Calculated properties

Task: estimate the r²SCAN+rVV10 result for Rb2Cl13 in P-1.
Answer: formation energy -0.70 eV/atom